DFT results

orthorhombic Ca2Si [Pnma] was studied in diffusion Monte Carlo on cohesion (with LDA's fixed nodes), where its diffusion Monte Carlo cohesive energy equals 3.26 eV/atom.

Cs4PH2I3 [Fmm2] was studied in diffusion Monte Carlo on cohesion (with LDA's fixed nodes), where its diffusion Monte Carlo cohesive energy equals 2.78 eV/atom.

Within diffusion Monte Carlo on cohesion (with LDA's fixed nodes), zinc-blende AlP [F-43m] is found to have a diffusion Monte Carlo cohesive energy of 4.21 eV/atom. Measurements on it find a cohesive energy of 198 kcal/mol (zincblende).

SiOI2 [Pna21] was studied in diffusion Monte Carlo on cohesion (with LDA's fixed nodes), where its diffusion Monte Carlo cohesive energy equals 3.94 eV/atom.

Within diffusion Monte Carlo on cohesion (with LDA's fixed nodes), CaBe2As2 [P-3m1] is found to have a diffusion Monte Carlo cohesive energy of 3.59 eV/atom.

MgBeC [P4/nmm] was studied in diffusion Monte Carlo on cohesion (with LDA's fixed nodes), where its diffusion Monte Carlo cohesive energy equals 4.09 eV/atom.

Within diffusion Monte Carlo on cohesion (with LDA's fixed nodes), MgZrN2 [R-3m] is found to have a diffusion Monte Carlo cohesive energy of 5.94 eV/atom.

Within diffusion Monte Carlo on cohesion (with LDA's fixed nodes), SrAlC2 [R-3m] is found to have a diffusion Monte Carlo cohesive energy of 5.22 eV/atom.

KAlSiSe4 [I222] was studied in diffusion Monte Carlo on cohesion (with LDA's fixed nodes), where its diffusion Monte Carlo cohesive energy equals 3.88 eV/atom.

TeO2F2 [P21/c] was studied in diffusion Monte Carlo on cohesion (with LDA's fixed nodes), where its diffusion Monte Carlo cohesive energy equals 3.12 eV/atom.

Within diffusion Monte Carlo on cohesion (with LDA's fixed nodes), TaO2F [P3121] is found to have a diffusion Monte Carlo cohesive energy of 6.79 eV/atom.

Within diffusion Monte Carlo on cohesion (with LDA's fixed nodes), NaSi2N3 [Cmc21] is found to have a diffusion Monte Carlo cohesive energy of 5.39 eV/atom.

SrSiN2 [Cmce] was studied in diffusion Monte Carlo on cohesion (with LDA's fixed nodes), where its diffusion Monte Carlo cohesive energy equals 5.42 eV/atom.

Within diffusion Monte Carlo on cohesion (with LDA's fixed nodes), Al2CS [P-3m1] is found to have a diffusion Monte Carlo cohesive energy of 5.17 eV/atom.

α-Al2O3 [R-3c] was studied in diffusion Monte Carlo on cohesion (with LDA's fixed nodes), where its diffusion Monte Carlo cohesive energy equals 6.48 eV/atom. Experiment gives it a cohesive energy of 3052 kJ/mol (α, 0 K, from formation enthalpies).

MgBe2H6 [C2/c] was studied in diffusion Monte Carlo on cohesion (with LDA's fixed nodes), where its diffusion Monte Carlo cohesive energy equals 2.64 eV/atom.

Si2B11P [Cm] was studied in diffusion Monte Carlo on cohesion (with LDA's fixed nodes), where its diffusion Monte Carlo cohesive energy equals 5.81 eV/atom.

seifertite (SiO2) was studied in diffusion Monte Carlo on cohesion (with LDA's fixed nodes), where its diffusion Monte Carlo cohesive energy equals 6.30 eV/atom. When SiO2 (phase not stated) is measured, the cohesive energy is 1864.9 kJ/mol (enthalpy of atomisation at 298 K).

Sr3AsP [R3c] was studied in diffusion Monte Carlo on cohesion (with LDA's fixed nodes), where its diffusion Monte Carlo cohesive energy equals 3.42 eV/atom.

Within diffusion Monte Carlo on cohesion (with LDA's fixed nodes), CaI2 [Pbcn] is found to have a diffusion Monte Carlo cohesive energy of 3.40 eV/atom. When CaI2 (P-3m1) is measured, the cohesive energy is 227.5 kcal/mol, or 3.288 eV per atom (298 K).

chalcopyrite BeCN2 was studied in diffusion Monte Carlo on cohesion (with LDA's fixed nodes), where its diffusion Monte Carlo cohesive energy equals 5.63 eV/atom.

Within diffusion Monte Carlo on cohesion (with LDA's fixed nodes), Ba2C3 [C2/m] is found to have a diffusion Monte Carlo cohesive energy of 5.40 eV/atom.

Within diffusion Monte Carlo on cohesion (with LDA's fixed nodes), NaAlTe2 [I-42d] is found to have a diffusion Monte Carlo cohesive energy of 3.24 eV/atom.

BaSb2O6 [P-31m] was studied in diffusion Monte Carlo on cohesion (with LDA's fixed nodes), where its diffusion Monte Carlo cohesive energy equals 4.89 eV/atom.